{"formula": "Ta2AlC", "sg": "P63/mmc", "case": "Ge migration by the interstitial mechanism", "xc": "DFT (r2SCAN)", "magnetic moment of Ge in the lowest-energy state [μB]": 0, "relaxation volume in the lowest-energy state [Å³]": 11.9, "closest Ge-Al contact in the lowest-energy structure [Å]": 2.35, "closest Ge-Ta contact in the lowest-energy structure [Å]": 2.79}